| formula | system | functional | remark | initial-state ΔBE(Zn 1s) vs. the Zn mean in the defect-free film [eV] | Zn 1s binding energy shift without final-state effects, relative to the same atom in the absence of the defect [eV] |
|---|---|---|---|---|---|
| a-GaZnO (Ga:Zn = 1:5) | Zn atom (bonded to 4 O; 3.67 Å from the defect) at an O vacancy holding one H (charge +1; as H on metal; the missing O was bonded to 2 Ga and 1 Zn; nearest metals Ga at 1.7 Å, Zn at 1.8 Å, Ga at 3.0 Å, Zn at 3.5 Å and Zn at 3.5 Å) | DFT-r2SCAN | not checked against measurements; a learned potential made the glass; includes a lasting rearrangement of the glass; without the cell's charged background, about 0.2 eV higher per unit of positive charge; with the core hole its sign may differ | 0.27 | -0.33 |
| a-InGaZnO4 cooled at a rate of 270 × 10¹² K/s | Zn atom (bonded to 4 O; 2.48 Å from the defect) at interstitial H (charge -1; as a hydroxyl; nearest metals Zn at 2.4 Å, Zn at 2.5 Å, In at 2.7 Å, In at 2.8 Å and Ga at 3.2 Å) | DFT-r2SCAN | not checked against measurements; a learned potential made the glass; metals trap two of the electrons, and in HSE06 such forms are almost never as stable as charge +1; without the cell's charged background, about 0.2 eV higher per unit of positive charge; with the core hole its sign may differ | 0.11 | 0.02 |
| a-InZnO (In:Zn = 1:3) | Zn atom (bonded to 4 O; 3.76 Å from the defect) at an O vacancy holding one H (charge +1; as H on metal; the missing O was bonded to 3 In and 1 Zn; nearest metals Zn at 2.0 Å, In at 2.1 Å, In at 2.2 Å, In at 2.7 Å and Zn at 2.8 Å) | DFT-r2SCAN | not checked against measurements; a learned potential made the glass; without the cell's charged background, about 0.2 eV higher per unit of positive charge; with the core hole its sign may differ | -0.35 | -0.12 |
| a-InGaZnO (In:Ga:Zn = 3:2:1) | Zn atom (bonded to 4 O; 3.52 Å from the defect) at an O vacancy holding one H (charge -1; as H on metal; the missing O was bonded to 3 In and 1 Ga; nearest metals Ga at 2.0 Å, In at 2.3 Å, In at 2.3 Å, In at 2.8 Å and Zn at 3.5 Å) | DFT-r2SCAN | not checked against measurements; a learned potential made the glass; it may ionize in a larger cell; metals trap two of the electrons, and in HSE06 such forms are almost never as stable as charge +1; includes a lasting rearrangement of the glass; without the cell's charged background, about 0.2 eV higher per unit of positive charge; with the core hole its sign may differ | 0.61 | 0.09 |
| a-InGaZnO (In:Ga:Zn = 1:1:4) | Zn atom (bonded to 4 O; 3.91 Å from the defect) at an O vacancy holding one H (charge +1; as H on metal; the missing O was bonded to 4 Zn; nearest metals Zn at 1.9 Å, Zn at 2.1 Å, Zn at 2.4 Å, Zn at 2.8 Å and Zn at 2.9 Å) | DFT-r2SCAN | not checked against measurements; a learned potential made the glass; without the cell's charged background, about 0.2 eV higher per unit of positive charge; with the core hole its sign may differ | -0.26 | 0.08 |
| a-InGaZnO (In:Ga:Zn = 2:1:1) | Zn atom (bonded to 4 O; 3.62 Å from the defect) at an O vacancy (charge 0; the missing O was bonded to 1 In and 2 Ga; nearest metals In at 1.5 Å, Ga at 1.7 Å, Ga at 2.8 Å, Zn at 3.2 Å and Zn at 3.3 Å) | DFT-r2SCAN | not checked against measurements; a learned potential made the glass; with the core hole its sign may differ | 0.10 | 0.10 |
| a-InGaZnO (In:Ga:Zn = 2:1:2) | Zn atom (bonded to 4 O; 3.66 Å from the defect) at an O vacancy (charge +2; the missing O was bonded to 2 In, 1 Ga and 1 Zn; nearest metals Ga at 2.1 Å, Zn at 2.4 Å, In at 2.4 Å, In at 2.6 Å and Ga at 3.2 Å) | DFT-r2SCAN | not checked against measurements; a learned potential made the glass; without the cell's charged background, about 0.2 eV higher per unit of positive charge; with the core hole its sign may differ | 0.50 | 0.09 |
| a-InGaZnO (In:Ga:Zn = 3:1:1) | Zn atom (bonded to 4 O; 3.42 Å from the defect) at an O vacancy holding one H (charge +1; as H on metal; the missing O was bonded to 2 In and 1 Zn; nearest metals In at 1.8 Å, Zn at 1.9 Å, In at 2.1 Å, In at 3.3 Å and Zn at 3.4 Å) | DFT-r2SCAN | not checked against measurements; a learned potential made the glass; includes a lasting rearrangement of the glass; without the cell's charged background, about 0.2 eV higher per unit of positive charge; with the core hole its sign may differ | -0.19 | -0.03 |
| a-InGaZnO (In:Ga:Zn = 1:1:2) | Zn atom (bonded to 4 O; 3.26 Å from the defect) at an O vacancy holding one H (charge +1; as H on metal; the missing O was bonded to 1 In, 1 Ga and 1 Zn; nearest metals Ga at 1.6 Å, In at 2.1 Å, Zn at 2.4 Å, Zn at 3.2 Å and Zn at 3.3 Å) | DFT-r2SCAN | not checked against measurements; a learned potential made the glass; without the cell's charged background, about 0.2 eV higher per unit of positive charge; with the core hole its sign may differ | -0.32 | 0.05 |
| amorphous In-Zn oxide (In:Zn = 2:1) | Zn atom (bonded to 4 O; 2.60 Å from the defect) at interstitial H (charge -1; as a hydroxyl; nearest metals In at 2.5 Å, Zn at 2.6 Å, In at 2.7 Å, In at 2.9 Å and In at 2.9 Å) | DFT-r2SCAN | not checked against measurements; a learned potential made the glass; it may ionize in a larger cell; metals trap two of the electrons, and in HSE06 such forms are almost never as stable as charge +1; includes a lasting rearrangement of the glass; without the cell's charged background, about 0.2 eV higher per unit of positive charge; with the core hole its sign may differ | 0.24 | -0.04 |
| a-InGaZnO (In:Ga:Zn = 2:1:3) | Zn atom (bonded to 5 O; 2.49 Å from the defect) at interstitial H (charge +1; as a hydroxyl; nearest metals In at 2.3 Å, Zn at 2.5 Å, In at 2.6 Å, Zn at 3.0 Å and In at 3.1 Å) | DFT-r2SCAN | not checked against measurements; a learned potential made the glass; without the cell's charged background, about 0.2 eV higher per unit of positive charge; with the core hole its sign may differ | -0.40 | -0.14 |
| a-InGaZnO (In:Ga:Zn = 4:1:1) | Zn atom (bonded to 5 O; to 4 O without the defect; 2.64 Å from the defect) at interstitial H (charge -1; as a hydroxyl; nearest metals In at 2.5 Å, Zn at 2.6 Å, In at 2.7 Å, In at 2.7 Å and In at 3.0 Å) | DFT-r2SCAN | not checked against measurements; a learned potential made the glass; it may ionize in a larger cell; metals trap two of the electrons, and in HSE06 such forms are almost never as stable as charge +1; without the cell's charged background, about 0.2 eV higher per unit of positive charge; with the core hole its sign may differ | -0.30 | -0.41 |
| a-InGaZnO (In:Ga:Zn = 1:3:6) | Zn atom (bonded to 4 O; 3.77 Å from the defect) at an O vacancy holding two H (charge 0; as two H on metals; the missing O was bonded to 1 Ga and 3 Zn; nearest metals Ga at 1.9 Å, Zn at 2.0 Å, Zn at 2.0 Å, Zn at 2.3 Å and Ga at 3.4 Å) | DFT-r2SCAN | not checked against measurements; a learned potential made the glass; with the core hole its sign may differ | -0.40 | 0.12 |
| a-InGaZnO (In:Ga:Zn = 5:1:6) | Zn atom (with a share of the trapped electrons; neighbours O at 1.96, 1.98 and 2.01 Å; nearest metal Zn at 2.39 Å; 6.14 Å from the defect) at interstitial H (charge -1; as a hydroxyl; nearest metals Zn at 2.3 Å, Zn at 2.4 Å, Zn at 2.8 Å, Zn at 2.8 Å and In at 2.8 Å) | DFT-r2SCAN | not checked against measurements; a learned potential made the glass; it may ionize in a larger cell; metals trap two of the electrons, and in HSE06 such forms are almost never as stable as charge +1; includes a lasting rearrangement of the glass; without the cell's charged background, about 0.2 eV higher per unit of positive charge; with the core hole its sign may differ | 0.76 | 1.01 |
| a-InZnO (In:Zn = 1:1) | Zn atom (bonded to 4 O; 2.45 Å from the defect) at an O vacancy (charge 0; the missing O was bonded to 1 In and 3 Zn; nearest metals In at 1.5 Å, Zn at 1.7 Å, Zn at 2.4 Å, Zn at 2.4 Å and In at 3.4 Å) | DFT-r2SCAN | not checked against measurements; a learned potential made the glass; with the core hole its sign may differ | 0.26 | 0.51 |
| a-InZnO (In:Zn = 1:2) | Zn atom (bonded to 4 O; 3.98 Å from the defect) at an O vacancy holding two H (charge +2; as one H on metal and a hydroxyl; the missing O was bonded to 2 In and 2 Zn; nearest metals Zn at 2.0 Å, In at 2.1 Å, In at 2.6 Å, Zn at 3.0 Å and Zn at 3.0 Å) | DFT-r2SCAN | not checked against measurements; a learned potential made the glass; without the cell's charged background, about 0.2 eV higher per unit of positive charge; with the core hole its sign may differ | 0.03 | 0.03 |